First-principles data

DFT-PBE predicts that KScNb2O6 in P4/mmm, No. 123 has an average DOS within approximately ±0.2 eV of the Fermi level of 0.509 states/eV per atom.